Mg4La2AuAg in Amm2, +1.2% isotropic strain within the (010) plane | r²SCAN | a-axis lattice constant 8.247 Å | lattice constant b 13.68 Å | c 10.70 Å | crystal density 5.613 g/cm³ | mean nearest-neighbour distance 2.886 Å | min. Ag–1NN distance 2.822 Å
Cd3Hg3S2Te4 in P3m1 | Stillinger-Weber (force field) | B0 48 GPa